crystal; system; method; remark; result
amorphous In2O3; "O atom (bonded to 4 In; 3.57 Å from the defect) at interstitial H (charge -1; as a hydroxyl; nearest metals In at 2.6 Å, In at 2.7 Å, In at 2.8 Å, In at 2.9 Å and In at 3.0 Å)"; HSE06 on r²SCAN geometries; "such values missed their lab check; a learned potential made the glass; metals trap two of the electrons, and in HSE06 such forms are almost never as stable as charge +1; includes a lasting rearrangement of the glass"; quadrupole coupling C_Q of ¹⁷O 4.66 MHz
amorphous In-Ga-Zn oxide (In:Ga:Zn = 1:3:2); O atom (bonded to 2 Ga and 1 Zn at 1.82 to 2.02 Å), defect-free, quenched sample 5; r²SCAN with semicore states; "such values missed their lab check; a learned potential made the glass"; quadrupole coupling C_Q of ¹⁷O 4.02 MHz
amorphous InGaZnO4 of low density (5.24 g/cm³); "O atom (neighbours Ga at 1.83 Å (which has 4 O), Zn at 1.88 Å (3 O), Zn at 1.90 Å (3 O); 3.28 Å from the defect) at an O vacancy (charge 0; the missing O was bonded to 1 In and 2 Zn; nearest metals In at 1.7 Å, Zn at 1.7 Å, Zn at 2.9 Å, Ga at 3.1 Å and Ga at 3.3 Å)"; r2SCAN meta-GGA; "such values missed their lab check; a learned potential made the glass"; "quadrupole coupling C_Q of ¹⁷O 5.48 MHz; field-gradient asymmetry η 0.21"
amorphous In-Ga-Zn oxide (In:Ga:Zn = 2:1:2); "O atom (bonded to 2 In and 2 Zn; 3.70 Å from the defect) at interstitial H (charge -1; as a hydroxyl; nearest metals Ga at 2.5 Å, Ga at 2.6 Å, Zn at 2.7 Å, Zn at 2.7 Å and Zn at 3.0 Å)"; LAK on r²SCAN geometries; "such values missed their lab check; a learned potential made the glass; it may ionize in a larger cell; metals trap two of the electrons, and in HSE06 such forms are almost never as stable as charge +1; includes a lasting rearrangement of the glass"; quadrupole coupling C_Q of ¹⁷O -1.67 MHz